DFT results

- TaVSn (Imma), in the unit cell of TaVGa: r²SCAN mean distance to the nearest neighbour 2.640 Å, mean distance from the Sn site to its 6 nearest neighbours 2.530 Å
- Ti<sub>2</sub>LiAl<sub>3</sub> (Cmmm), in the unit cell of Ti<sub>2</sub>ZnAl<sub>3</sub>: r²SCAN mean distance to the nearest neighbour 2.743 Å, mean distance from the Li site to its 12 nearest neighbours 2.797 Å
- bismuth oxyselenide (Bi<sub>2</sub>O<sub>2</sub>Se) (I4/mmm), +3% (110) biaxial strain, out-of-plane dimension fixed: GGA-PBEsol mean distance to the nearest neighbour 2.534 Å, shortest distance from O to its first shell of neighbours 2.339 Å, longest distance from O to its first shell of neighbours 2.339 Å
- SrAlSi (I4<sub>1</sub>md), in the unit cell of SrGaSi: r²SCAN mean distance to the nearest neighbour 2.719 Å, mean distance from the Al site to its 3 nearest neighbours 2.490 Å